Within r2SCAN+rVV10 with HSE06 band edges, a S_{O} center in triclinic C20H14O2 (P-1) (in equilibrium with the phases into which the crystal would decompose) is found to have a formation energy E_f of the defect with charge +1 for a Fermi level at the top of the valence band of -0.37 eV, a formation energy E_f of the defect with charge 0 for a Fermi level at the top of the valence band of 0.03 eV and a formation energy E_f of the defect with charge -1 for a Fermi level at the top of the valence band of 3.88 eV. Within r2SCAN, S on As's site next to Sn on Ga's site in zinc-blende GaAs (F-43m) is found to have a binding energy Eb (energy released on pairing) for S_{As}^+ + Sn_{Ga}^+ -> (S_{As}–Sn_{Ga})^2+ of -0.45 eV. Within r2SCAN with HSE06 band edges, interstitial Be in Be4Te3Se (P-4m2) (in the growth that favours it most) (remark: further charges may be stable) is found to have a formation energy E_f of the defect with charge +2 for a Fermi level at the top of the valence band of 0.90 eV, a formation energy E_f of the defect with charge +1 for a Fermi level at the top of the valence band of 2.25 eV and a formation energy E_f of the defect with charge 0 for a Fermi level at the top of the valence band of 4.14 eV. monoclinic NbBr4(20-1) (C2/m) (outermost layer 3 Br, subsurface Br, from the bulk band edges) was studied in HSE06, where its ionisation energy equals 6.81 eV. A Sn_{In} center in orthorhombic VInO4 (Cmcm) was studied in r2SCAN with HSE06 band edges, where its number of unpaired electrons in the +1 charge state equals 0.00, its number of unpaired electrons in the 0 charge state equals 1 and its number of unpaired electrons in the -1 charge state equals 0.00. La on Hf's site next to La on Hf's site in HfZrO4 (Pc) (an ordered alloy) was studied in HSE06 (remark: La_Hf–La_Hf(-2) can rearrange into a lower defect; La_Hf–La_Hf can rearrange into a lower defect), where its binding energy Eb (energy released on pairing) for Fermi level in the middle of the gap equals -0.26 eV and its binding energy Eb (energy released on pairing) for Fermi level at the conduction band minimum equals -0.26 eV. A random alloy of CuSc0.1Ga0.9O2 (R-3m) was studied in r2SCAN, where its mean atomic volume equals 11.1 Å^3/atom. Within r2SCAN with HSE06 band edges, a Ni_{Zn} center in tetragonal AlZn2CuS4 (I-42m) is found to have a number of unpaired electrons in the +1 charge state of 3, a number of unpaired electrons in the 0 charge state of 2 and a number of unpaired electrons in the -1 charge state of 1. Within r2SCAN+rVV10, triclinic Cu2TlTeCl8 (P-1) is found to have an E above hull of 63 meV/atom, a cohesive energy Ec of 2.78 eV atom⁻¹, a density ρ of 4.13 g/cm³ and a SOC-corrected formation energy of -0.791 eV atom⁻¹. Within HSE06, tetragonal Zn2CdMgSe4(110) (I-42m) (outermost layer MgCdSe2, subsurface Zn2Se2, from the bulk band edges) is found to have an ionisation energy of 6.28 eV. BiI3-type FeCl3(10-17) (outermost layer Cl, subsurface Fe) was studied in r2SCAN+U+rVV10, where its local magnetic moment of the topmost Fe atoms equals 3.85 μ_B. Within r2SCAN, half-Heusler PtErSb(100) (outermost layer Pt, subsurface ErSb, from the bulk band edges) (remark: 4f levels left out) is found to have an ionisation energy of 4.16 eV.